Calculated properties

CH2OH adsorbate on Ir(211) precovered with ethylcyclopentadienyl at an areal density of 1.6 nm⁻², periodic surface cell of 1.82 square nanometres
functional: r2SCAN+rVV10//rev-vdW-DF2
remark: the same calculation in rev-vdW-DF2 missed its lab check on clean surfaces
formation energy relative to CH4(g), H2O(g) and H2(g): 0.39 eV

N on O's site with added H near the interface of amorphous Al2O3 on amorphous InGaZnO4, 6.6 Å into the amorphous InGaZnO4 from interface 2
functional: HISS
remark: one site in one model; shallow levels aren't counted; the passivant doesn't stay bonded at the defect; includes a wider rearrangement of the stack; a more oxidized form may be more stable; its depth differs with its charge
lowest-formation-energy charge state with the Fermi level at the valence band edge of amorphous InGaZnO4: 6 e
stable defect charge for the Fermi level at the bottom of the conduction band of amorphous InGaZnO4: 0.00 e

monoclinic HfO2(001), bare and reconstructed, one impact of a neutral 25 eV Ar atom, incident at 0° to the surface normal, trajectory 1.65 Å and 1.17 Å from two O atoms at 0.1 Å and 1.7 Å below the top respectively, 0 K slab, depth zero at the host's highest atom and increasing inward
functional: r2SCAN molecular dynamics
remark: the total energy wasn't well conserved; one trajectory, not a mean
potential energy gained by the system at time 284.1 fs: 8.90 eV

OH-terminated α-cristobalite SiO2(101) with 4.9 single Si-OH groups per nm², band of the Si-O stretch of O bonded to Hf and Si (mixed with the Hf-O stretch of O bonded to Hf and Si; one mode per cell) at the reacting site before the step O-HfBr3* + H → O-HfBr2* + HBr (earlier: HfBr4 binds at O-H and loses Br as HBr), slab model with a cell area of 1.6 nm²
functional: r2SCAN+rVV10
remark: such values missed their lab check in r2SCAN+rVV10
wave number (harmonic): 1025 cm-1
harmonic band position after H → D exchange: 1026 cm-1

orthorhombic Si2CN4 in No. 41, Ti interstitial
functional: HSE06
remark: a lower state may be missing; this method missed its lab check on levels
0–0 transition energy for electron capture starting from charge state +1: 2.93 eV
Franck-Condon shift d_FC for capture of an electron by a center of charge +1: 1.72 eV
⟨ħω⟩ (e⁻ capture, initial q = +1): 54 meV
lower bound on the Huang–Rhys factor S for electron capture in charge state +1: 31.7
classical ΔE_b for nonradiative electron capture at charge +1: 0.21 eV
vertical emission energy for radiative electron capture by the +1 state: 1.21 eV

A-La2O3, Zr replacing La, charge 0, spin 1/2, about Cs symmetry, nucleus: O with 1 Zr at 2.15 Å and 3 La at 2.32 to 2.37 Å, 2.15 Å from the atom with the most spin
functional: HSE06
remark: this charge is never the stable one; the sign means little, as η is near 1
¹⁷O C_Q: -1.22 MHz
asymmetry parameter η: 0.92

monoclinic ZrO2 in No. 14, defect pair of Cl replacing O and N replacing O, charge +3, spin 1/2, on the O site with 3 Zr at a mean 2.09 Å and the O site with 3 Zr at a mean 2.09 Å, about C1 symmetry, nucleus: O with 3 Zr at 2.09 to 2.19 Å, 2.68 Å from the atom with the most spin
functional: DD-PBE0 on HSE06 geometries
Fermi contact hyperfine coupling a_iso of ¹⁷O: -2.38 MHz
A_dip(¹⁷O) (A∥ = A_iso + 2A_dip): -3.71 MHz
¹⁷O C_Q: 0.77 MHz
atomic spin population (Voronoi partitioning): 0.023 electrons

amorphous phase of In-Ga-Zn-O with 2:1:3 cation stoichiometry, O atom (neighbours Ga at 1.86 Å (which has 4 O), Zn at 1.89 Å (4 O), In at 2.15 Å (6 O)), defect-free, melt-quenched sample 6
functional: r2SCAN
remark: not checked against measurements; a learned potential made the glass
initial-state O 1s core-level shift (CLS) from the mean O binding energy in the defect-free film: 0.23 eV

third transition state for Si–N bond cleavage in SiF3-NHSi(CH3)3 (SiCN cluster model) by H3PO4 in water, 3 further explicit waters, etchant at 1 mol/L, associative path; at this point: Si-O forms
functional: B3LYP-D4/C-PCM
Si–N(leaving group) distance: 1.822 Å
magnitude of the imaginary frequency ν‡: 74 cm-1
forming Si–O bond distance: 2.876 Å
attack angle relative to the bond to the leaving group: 175 °

one Pt atom on free-standing monolayer 1H-MoS2 with one S vacancy in the top face, under 4% biaxial tensile strain, saddle-point geometry for through-sheet diffusion
functional: r2SCAN+rVV10
height above the mid-plane of the sheet: -1.98 Å
QTAIM charge of Pt: -0.11 e
m_Hirshfeld(Pt): 0.00 Bohr magnetons
total magnetization: 0.0 Bohr magnetons
shortest Pt–S interatomic distance: 2.15 Å
shortest Pt–Mo interatomic distance: 2.47 Å

isolated Ag(ads) at step B (triangular microfacet) of Re(0001)
functional: transition-state theory on RPBE with r2SCAN+rVV10's prefactor
remark: the same calculation in r2SCAN+rVV10 missed its lab check on barriers
edge-diffusion jump rate per path along the base of the step at 25 °C: 3.9e+06 s⁻¹
edge-diffusion jump rate per path along the base of the step at 100 °C: 5e+07 s⁻¹
edge-diffusion jump rate per path along the base of the step at 250 °C: 9.3e+08 s⁻¹
edge-diffusion jump rate per path along the base of the step at 400 °C: 4.7e+09 s⁻¹

amorphous InGaZnO4, reaction Zn-O + HCl → Zn-Cl + H-O of one molecule with one Zn-O bond, at one 1.97 Å bond picked for a low product, with the attacked Zn bonded to 4 O, and the leaving O to 2 Zn and 2 In at angles of 84°, 113° and 166° to the bond, before the molecule comes
functional: r2SCAN+rVV10
remark: a learned potential made the glass
net charge on the attacked Zn by Bader partitioning: 1.29 e
net Bader charge on the departing O: -1.28 e